{"formula": "Ta2Cr3Mn", "sg": "R-3m", "case": "constrained to the Ta2V3Mn lattice", "xc": "MACE-MPA-0 (machine-learned potential)", "softest optical mode frequency at q = 0 (negative if unstable) [cm-1]": 96.15}
{"formula": "RbLiSeO4", "sg": "F-43m", "xc": "WC", "electron effective mass [m₀]": 0.69}
{"formula": "AlPSe4", "sg": "I-4", "xc": "WC", "remark": "doubtful", "harmonic mean of the directional hole effective masses [m₀]": 0.807}
{"formula": "SrMg2S3", "sg": "P-3m1", "xc": "PBEsol", "harmonic mean of the directional hole effective masses [m₀]": 0.463, "modulus of rigidity (Hill average) [GPa]": 41.14, "aggregate Young's modulus Y (VRH) [GPa]": 102.7, "C11 [GPa]": 116.5, "C12 [GPa]": 42.54}
{"formula": "Cs4Na4Po3Te", "sg": "I4mm", "xc": "SCAN+rVV10", "remark": "doubtful: it includes the strain energy of another functional's geometry", "mixing energy relative to CsNaPo and CsNaTe in the P4/nmm structure [meV atom⁻¹]": 0.688}
{"formula": "MgCN2", "sg": "P6_3/mmc", "xc": "HSE06+BSE", "binding energy of the lowest zero-momentum exciton [eV]": 1.197, "index of refraction n at a wavelength of 589 nm accounting for electron-hole attraction": 1.893}
{"formula": "K2Ag2SeTe", "sg": "P-6m2", "xc": "r²SCAN", "remark": "doubtful", "unit-cell edge length c [Å]": 9.353}
{"formula": "Ru4Al3Sn", "sg": "Pmmm", "case": "constrained to the Ru4Al3Ge lattice", "xc": "r²SCAN", "N(E) within ~0.2 eV of E_F [states/eV per atom]": 0.652}